DFT results

1. L12 Fe3Pt: HSE06 hybrid DFT DOS near EF (about ±0.4 eV) 0.583 states/eV per atom, spin polarization near the Fermi level -73.91 %, maximum local spin moment 3.238 μB [experiment: ordered moment = 2.7 μB (ordered fcc, for Fe)]
2. Cu2 I3 [#9], zinc at the copper position (site 2 of 2), substituted fraction x = 1/12: GFN1-xTB (tight binding) DOS near EF (about ±0.4 eV) 1.558 states/eV per atom